Calculated properties

CdZn4Se4Te (Imm2), at 1.5 GPa by DFT (PBEsol) -> computed band gap 0.70 eV